DFT results

Task: estimate the transition-state theory on HSE06-D3(BJ)//r2SCAN+rVV10 result for the reaction AsH3(g) → AsH2* + H* (dissociative adsorption) at the two atoms of one dimer (bare Si and bare Si) on clean Si0.5Ge0.5(001)-2×1 (2.46 nm² cell) (remark: r2SCAN+rVV10 missed its lab check on barriers; one random arrangement of the alloy).
Answer: base-10 logarithm of the per-site rate (s⁻¹, per free site) of barrier crossing from the gas at 1 Torr and 800 °C 4.5, base-10 logarithm of the per-site rate (s⁻¹, per free site) of barrier crossing from the gas at 1 Torr and 1000 °C 4.2, log10 of the rate coefficient in s⁻¹ for crossing the barrier out of the adsorbed state at 400 °C 7.1, log10 of the rate coefficient in s⁻¹ for crossing the barrier out of the adsorbed state at 600 °C 8.4, log10 of the rate coefficient in s⁻¹ for crossing the barrier out of the adsorbed state at 800 °C 9.2 and log10 of the rate coefficient in s⁻¹ for crossing the barrier out of the adsorbed state at 1000 °C 9.7

Q: What does LDA give for Pca21-phase Hf0.5Zr0.5O2 doped with 12.5% Al and 6.25% Si (cation-site basis) and containing 3.12% compensating O vacancies (O-site basis) (fully relaxed (zero stress), one Hf13Zr13Al4Si2O62 SQS realization, single ferroelectric domain, Voigt axes 1 ∥ long lattice vector and 3 ∥ P counted from fluorite) (remark: not checked against measurements)?
A: The piezoelectric modulus e31 is -0.59 C m⁻², the piezoelectric modulus e32 is -1.08 C m⁻², the piezoelectric modulus e15 is 0.13 C m⁻² and the piezoelectric modulus e24 is 1.21 C m⁻².

Task: estimate the HSE06 on r2SCAN geometries result for germanium (space group Fd-3m) with a substitutional lead concentration of 1.4×10²¹ atoms/cm³ (3.12 at.%) (periodic arrangement of neutral dopant atoms, undoped bulk r2SCAN cell dimensions, without spin-orbit coupling, E_CBM evaluated at L) (remark: not checked against measurements).
Answer: no. of free carriers per dopant (host conduction or valence band) 0.00 and theoretical occupied–unoccupied gap of the doped cell on the sampled k-grid 0.624 eV

Task: estimate the r2SCAN+rVV10 result for the reaction NH3(g) → NH2* + H* (dissociative adsorption; NH2 goes to the Si atom and H to the C atom) at an atom of a step's edge and the lower terrace's nearest (bare C and bare Si) on 4H-SiC(0001) with single-bilayer steps and hydrogen passivation everywhere but the reaction site (in-plane supercell area 2.62 nm²).
Answer: zero-point correction to E_ads before reaction 0.03 eV and change in zero-point energy from the separated reactants to the product 0.10 eV

Q: What does r2SCAN ΔSCF on r2SCAN+rVV10 geometries give for a C atom (bonded to 2 H and 2 C) of intact adsorbed CpH on adsorbate-free Ir(111) (adsorption density 0.98 nm⁻²) (remark: not checked against measurements)?
A: The core-level C 1s binding-energy shift (relative to C bonded to 2 H and 2 C in gaseous CpH, after adding the adsorbate-free surface's work function) is -1.39 eV, the initial-state part of the C 1s shift (relative to C bonded to 2 H and 2 C in gaseous CpH, after adding the adsorbate-free surface's work function) is 1.25 eV and the final-state (screening) part of the C 1s shift (relative to C bonded to 2 H and 2 C in gaseous CpH, after adding the adsorbate-free surface's work function) is -2.64 eV.

Task: estimate the r2SCAN+rVV10 result for a surface O atom (bonded to 2 Al, and to Nb of the adsorbate; 0.3 Å above the adsorbate-free surface's top heavy atom) beside reacted NbCl5 (split into Cl4Nb (on Al and O) and Cl (on Al)) on bare α-Al2O3(0001) (coverage 0.73 per nm²) (remark: other products may be lower).
Answer: shortest O–Al bond length 1.98 Å, max. O-Al bond distance 2.12 Å and O(surface)-Nb(adsorbate) bond distance 1.89 Å

Task: estimate the scalar-relativistic CCSD(T) result for the chlorine–mercury neutral-atom pair in isolation (lowest-lying state found, central collision (b = 0), energy in the centre-of-mass frame) (remark: not checked against measurements).
Answer: minimum interatomic separation R_min in a collision at 1 eV 1.939 Å, minimum interatomic separation R_min in a collision at 3 eV 1.819 Å, minimum interatomic separation R_min in a collision at 10 eV 1.614 Å, minimum interatomic separation R_min in a collision at 30 eV 1.377 Å, minimum interatomic separation R_min in a collision at 100 eV 1.093 Å and minimum interatomic separation R_min in a collision at 300 eV 0.853 Å

Task: estimate the PBE0-D3(BJ)//ωB97X-D3(BJ) result for the gas-phase dissociation GeCl2(py) → GeCl(py) + Cl (py: pyridine) (remark: not checked against measurements).
Answer: bond cleavage energy at 0 K 3.94 eV

Task: estimate the rev-vdW-DF2 result for the reaction BH3* + Br* → BH2* + HBr* on Mo(110) precovered with 6.2 Br per nm² (1.12 nm² cell) (remark: not checked against measurements).
Answer: ΔE_rxn (species adsorbed separately) 1.93 eV

Q: What does transition-state theory with Eckart tunneling on PW6B95-D3(BJ)//ωB97X-D3(BJ) give for the gas-phase reaction Mo(N(CH3)2)4 + SiH3NHSiH3 → Mo(N(SiH3)2)(N(CH3)2)3 + HN(CH3)2 (second reactant: a molecular model of an imide bridge; surface modeled: silicon nitride) (remark: not checked against measurements)?
A: The common logarithm of the high-pressure limiting rate coefficient in cm³ molecule⁻¹ s⁻¹ at 100 °C is -21.3, the common logarithm of the high-pressure limiting rate coefficient in cm³ molecule⁻¹ s⁻¹ at 200 °C is -20.2, the common logarithm of the high-pressure limiting rate coefficient in cm³ molecule⁻¹ s⁻¹ at 300 °C is -19.4 and the common logarithm of the high-pressure limiting rate coefficient in cm³ molecule⁻¹ s⁻¹ at 400 °C is -18.8.

Q: What does r2SCAN give for tin diffusion via vacancies in TiSi2 (titanium disilicide) [Fddd] (on the Si sublattice, in a pair with one Si vacancy, cell setting with a < b < c) (remark: not checked against measurements)?
A: The solute–vacancy binding energy (positive = attractive) is 0.39 eV.

Q: What does rev-vdW-DF2 give for adsorbed NO on the (111) surface of rhodium (slab cell with a surface area of 1.01 nm²)?
A: The average E_ads at 1.0 adsorbates/nm², negative for exothermic adsorption is -2.68 eV, the average E_ads at 4.0 adsorbates/nm², negative for exothermic adsorption is -2.65 eV, the average E_ads at 6.0 adsorbates/nm², negative for exothermic adsorption is -2.62 eV, the average E_ads at 7.9 adsorbates/nm², negative for exothermic adsorption is -2.60 eV, the average E_ads at 9.9 adsorbates/nm², negative for exothermic adsorption is -2.45 eV and the average E_ads at 11.9 adsorbates/nm², negative for exothermic adsorption is -2.31 eV.

Q: What does CCSD(T)//PBE0-D3(BJ) give for the gas-phase reaction ReMe(CO)5 → Re(CO)5 + Me?
A: The BDE_298 is 240.6 kJ/mol.

Task: estimate the r2SCAN+rVV10 result for a free-standing (101) film of 3 cation layers cut from tetragonal (P42/nmc) ZrO2 (indexed on a 3.6 × 3.6 × 5.2 Å cell, with 4 × (O replaced by 2 F) on each face per 45 Å² cell) (remark: not checked against measurements; it may have no barrier to the lower form; only metastable).
Answer: in-plane surface stress τ in the direction of the 7.19 Å cell vector (positive in tension) -3.48 N/m, surface stress component perpendicular to the 7.19 Å axis (positive in tension) -3.92 N/m and absolute shear surface stress along the 7.19 Å lattice vector 0.00 N/m

Q: What does PBEsol give for the band of the O-H stretch of hydrogen-bonded OH bonded to two Hf (the higher in wavenumber of 2 such; one mode per cell) on amorphous HfO2 with 6.7 OH/nm² (1.2 nm² per periodic cell) (remark: not checked against measurements; one small patch, and a learned potential made the glass; rough, from few k-points)?
A: The I_IR per cell (in-plane, x + y) is 1100 km/mol.

Q: What does r2SCAN+rVV10 give for one Mo atom on free-standing monolayer 1H-MoS2 with O substituting both S atoms of one column (remark: this method missed its lab check)?
A: The −ΔE_ads at the most stable site, relative to the free atom is 2.90 eV, the energy at the penetration transition state, referenced to the free atom is 0.85 eV, the energy of the Mo atom at its global minimum site, bulk Mo as reference is 3.10 eV, the energy relative to bulk Mo at the transition state for passing through is 6.84 eV, the lowest-energy-site energy with respect to an adatom on the pristine monolayer is -1.72 eV and the energy at the top of the pass-through path measured from the adatom state on the pristine monolayer is 2.03 eV.